Simulation summary

KAgScTe3 (P21/m, no. 11)
functional: r²SCAN+rVV10
calculated band gap: 0.0 eV

CaN2I2 (C2/m, no. 12)
functional: HSE06 hybrid DFT
calculated band gap: 4.9 eV

PaTiI6 (P-31m, no. 162)
functional: HSE06 hybrid DFT
calculated band gap: 2.0 eV

Na4CdP2 (R-3m)
functional: GW (G₀W₀@r²SCAN)
calculated band gap: 1.9 eV